Computed values

We ran r²SCAN+rVV10 on the FeNi (101)/copper germanide (001) interface and found that its work of interfacial separation is 3.36 J/m2, its closest atomic contact across the interface is 2.40 Å and its work function difference (FeNi minus Cu3Ge) is 0.114 eV.
When the NdMg2 (110)/barium hexafluorostannate (01-12) interface is calculated with r²SCAN+rVV10 (remark: this method failed a lab check: work of separation), the work of interfacial separation is 3.02 J/m2.